When YSc2N3 (space group I4/mmm) (+0.8% biaxial strain in the (001) plane) is calculated with PET-OMat-S (machine-learned potential) (remark: without LO-TO splitting), the top zone-centre optical mode is 575 1/cm.